When a substitutional In impurity at the Al site in alpha-Al2O3 (charge +1, spin 1/2, about C1 symmetry, nucleus: Al with 6 O at 1.82 to 1.96 Å, 1.95 Å from the atom with the most spin) is calculated with r²SCAN on HSE06 geometries, the N↑ − N↓ in the atom's Voronoi cell is -0.004 electrons.

We ran HSE06 on a defect pair of a Si-on-N antisite defect and a N vacancy in beta-Si3N4 (charge -1, spin 1/2, on the N site with 3 Si at a mean 1.74 Å and the N site with 3 Si at a mean 1.74 Å, about C1 symmetry, nucleus: Si with 3 N at 1.74 to 1.78 Å and 1 Si at 2.21 Å, 4.73 Å from the atom with the most spin) (remark: this charge is never the stable one) and found that its N↑ − N↓ in the atom's Voronoi cell is 0.107 electrons, its Ns↑ − Ns↓ in the atom's PAW sphere is 0.021 electrons, its Np↑ − Np↓ in the atom's PAW sphere is 0.039 electrons and its d-orbital spin population in the atom's PAW sphere is 0.003 electrons.

We ran DD-PBE0 on HSE06 geometries on the Co interstitial in 4H-SiC [P6_3mc] (4H polytype, charge 0, spin 1/2, about Cs symmetry, nucleus: Si with 4 C at 1.81 to 1.89 Å, 3.79 Å from the atom with the most spin) (remark: this charge is never the stable one) and found that its N↑ − N↓ in the atom's Voronoi cell is 0.007 electrons.

We ran HSE06 on a substitutional Cr impurity at the Ga site in ZnGaInO4 [P2/m] (Ga and Zn ordered in rows, charge +2, spin 1/2, about Cs symmetry, nucleus: In with 6 O at 2.13 to 2.27 Å, 3.61 Å from the atom with the most spin, mean of 2 alike) and found that its N↑ − N↓ in the atom's Voronoi cell is 0.003 electrons, its Ns↑ − Ns↓ in the atom's PAW sphere is 0.001 electrons, its Np↑ − Np↓ in the atom's PAW sphere is 0.002 electrons and its d-orbital spin population in the atom's PAW sphere is 0.001 electrons.

We ran PBEsol on HSE06 geometries on the C interstitial in monoclinic HfO2 (charge +1, spin 1/2, about C1 symmetry, nucleus: Hf with 7 O at 2.04 to 2.32 Å, 3.35 Å from the atom with the most spin) and found that its N↑ − N↓ in the atom's Voronoi cell is 0.012 electrons.

When a vacancy of Si in HfSiO4 [I41/amd] (charge -2, spin 1, about C2 symmetry, nucleus: Si with 4 O at 1.62 to 1.63 Å, 3.4 Å from the atom with the most spin, mean of 2 alike) is calculated with DD-PBE0 on HSE06 geometries (remark: this charge is never the stable one), the N↑ − N↓ in the atom's Voronoi cell is 0.000 electrons.

When C on N's site next to C on N's site in Si2N2O [Cmc21] (charge +1, spin 1/2, about C1 symmetry, nucleus: Si with 1 O at 1.59 Å, 1 N at 1.70 Å and 2 C at 1.82 to 1.84 Å, 1.82 Å from the atom with the most spin) is calculated with DD-PBE0 on HSE06 geometries (remark: this charge is never the stable one), the N↑ − N↓ in the atom's Voronoi cell is 0.025 electrons.

When a defect pair of a substitutional Ge impurity at the Si site and an O vacancy in α-quartz SiO2 [P3_221] (charge +1, spin 1/2, about C1 symmetry, nucleus: Si with 4 O at 1.58 to 1.81 Å, part of the defect, 4.37 Å from the atom with the most spin) is calculated with HSE06 (remark: this charge is never the stable one), the N↑ − N↓ in the atom's Voronoi cell is 0.001 electrons.

We ran HSE06 on a defect pair of a substitutional As atom and a substitutional Zn atom in diamond cubic Si (charge 0, spin 1/2, about Cs symmetry, nucleus: Si with 4 Si at 2.35 to 2.36 Å, 3.81 Å from the atom with the most spin, mean of 2 alike, the lower in isotropic coupling's size of 2 such) and found that its N↑ − N↓ in the atom's Voronoi cell is 0.016 electrons, its Ns↑ − Ns↓ in the atom's PAW sphere is 0.001 electrons and its Np↑ − Np↓ in the atom's PAW sphere is 0.007 electrons.

When a vacancy of Sn next to interstitial H in rutile SnO2 [P42/mnm] (charge -2, spin 1/2, about C1 symmetry, nucleus: Sn with 6 O at 1.94 to 2.13 Å, 2.1 Å from the atom with the most spin) is calculated with r²SCAN on HSE06 geometries, the N↑ − N↓ in the atom's Voronoi cell is -0.006 electrons.

We ran HSE06 on a defect pair of an As vacancy and the H interstitial in cubic GaAs (charge -1, spin 1/2, about C1 symmetry, nucleus: Ga with 1 H at 1.58 Å and 3 As at 2.44 to 2.47 Å, 3.92 Å from the atom with the most spin) (remark: this charge is never the stable one) and found that its N↑ − N↓ in the atom's Voronoi cell is 0.014 electrons, its Ns↑ − Ns↓ in the atom's PAW sphere is 0.008 electrons, its Np↑ − Np↓ in the atom's PAW sphere is 0.017 electrons and its d-orbital spin population in the atom's PAW sphere is 0.001 electrons.

When a defect pair of a substitutional Si impurity at the In site and interstitial O in cubic In2O3 (charge 0, spin 1/2, on the In site with 6 O at a mean 2.19 Å, about C1 symmetry, nucleus: Si with 4 O at 1.62 to 1.68 Å, part of the defect, 3.49 Å from the atom with the most spin) is calculated with r²SCAN on HSE06 geometries (remark: this charge is never the stable one), the N↑ − N↓ in the atom's Voronoi cell is 0.007 electrons.

When a vacancy of Si next to interstitial H in zinc-blende SiGe [F-43m] (an ordered alloy, charge -2, spin 1/2, about Cs symmetry, nucleus: Si with 4 Ge at 2.40 Å, 6.22 Å from the atom with the most spin, mean of 2 alike) is calculated with PBEsol on HSE06 geometries, the N↑ − N↓ in the atom's Voronoi cell is 0.009 electrons.

When a P vacancy in zinc-blende GaP (charge +2, spin 1/2, about C3v symmetry, nucleus: P with 4 Ga at 2.35 to 2.37 Å, 5.77 Å from the atom with the most spin, mean of 6 alike) is calculated with r²SCAN on HSE06 geometries (remark: this charge is never the stable one), the N↑ − N↓ in the atom's Voronoi cell is 0.004 electrons.

When an O vacancy in monoclinic ZrO2 (charge +1, spin 1/2, on the O site with 3 Zr at a mean 2.09 Å, about C1 symmetry, nucleus: Zr with 6 O at 2.04 to 2.26 Å, 3.47 Å from the atom with the most spin) is calculated with DD-PBE0 on HSE06 geometries, the N↑ − N↓ in the atom's Voronoi cell is 0.202 electrons.